When LaY₂Mg₃Pt₃ (Amm2) is calculated with r²SCAN, the field gradient Vzz (La) is -0.28 ×10²¹ V/m², the quadrupole coupling size (La) is 1.40 MHz and the highest NQR line (La) is 0.299 MHz.
We ran r²SCAN on TiTaIrPt (I-4m2) and found that its field gradient Vzz (Ta) is -2.06 ×10²¹ V/m² and its field gradient's asymmetry (Ta) is 0.07.
We ran r²SCAN on Mg₂IrZn₂ (C2/c) and found that its field gradient Vzz (Ir) is 8.79 ×10²¹ V/m² and its field gradient's asymmetry (Ir) is 0.63.
We ran r²SCAN on the 197Au Mössbauer spectrum of V6Au (R-3) and found that its quadrupole splitting (Au) is 0.40 mm/s, its field gradient Vzz (Au) is 3.73 ×10²¹ V/m² and its field gradient's asymmetry (Au) is 0.00.
We ran r2SCAN with HSE06 band edges on Cl on O's site in ZnO (P63mc) (site 2b at 1/3 2/3 0.29, in the growth that favours it most) (remark: further charges may be stable) and found that its formation energy with Fermi level in mid gap is -0.48 eV.
When ZnMoO4 (P-1) (at 300 K) is calculated with r²SCAN, the lattice thermal conductivity is 1.5 W/(m K), the isotopically pure lattice thermal conductivity is 1.5 W/(m K), the lattice thermal conductivity in 100 nm grains is 1.3 W/(m K), the lattice thermal diffusivity is 0.67 mm²/s and the heat capacity weighted anharmonic linewidth percent of frequency is 4.2.
We ran r²SCAN on VNi₂PdPt (P2₁/m) and found that its field gradient's asymmetry (V) is 0.08.
When BiOsSe (P21/c) is calculated with r²SCAN, the quadrupole coupling size (Os) is 200 MHz and the highest NQR line (Os) is 102 MHz.